First-principles data

According to r2SCAN+rVV10, a surface Mo atom (bonded to H, O and 10 Mo; 1.1 Å below the adsorbate-free surface's top heavy atom) beside intact adsorbed SiHMe3 on Mo(110) surface with a 1/2 ML (2×1) oxygen overlayer in threefold sites (areal coverage of 0.89 per square nanometer) (remark: at best metastable, as a reacted form is lower) has a bond length Mo-H of 1.99 Å, a bond length Mo-O of 2.06 Å, a shortest bond length Mo-Mo of 2.61 Å and a longest bond length Mo-Mo of 3.21 Å.